{"formula": "BaO4RbSb", "sg": "Pnma, #62", "xc": "r2SCAN meta-GGA", "elastic shear modulus [GPa]": 13, "Young's modulus [GPa]": 35}
{"formula": "Pt5SiTi", "sg": "I4/mmm, #139", "xc": "r2SCAN meta-GGA", "elastic shear modulus [GPa]": 99, "Young's modulus [GPa]": 262}
{"formula": "AlCa4Si3", "sg": "Imm2, #44", "xc": "r2SCAN meta-GGA", "elastic shear modulus [GPa]": 39, "Young's modulus [GPa]": 94}
{"formula": "C39Si41", "sg": "Cm, #8", "xc": "r2SCAN meta-GGA", "elastic shear modulus [GPa]": 193, "Young's modulus [GPa]": 449}
{"formula": "Be3Cu4Sn", "sg": "P4/nmm, #129", "xc": "r2SCAN+rVV10", "elastic shear modulus [GPa]": 30, "Young's modulus [GPa]": 82}
{"formula": "N2O3RbTi4", "sg": "R-3m, #166", "xc": "r2SCAN+rVV10", "elastic shear modulus [GPa]": 115, "Young's modulus [GPa]": 289}
{"formula": "Cs4MgO8PoRb2V2", "sg": "P-3m1, #164", "xc": "r2SCAN meta-GGA", "elastic shear modulus [GPa]": 13, "Young's modulus [GPa]": 34}
{"formula": "Ba2Bi2FIn", "sg": "P42/mcm, #132", "xc": "r2SCAN+rVV10", "elastic shear modulus [GPa]": 16, "Young's modulus [GPa]": 42}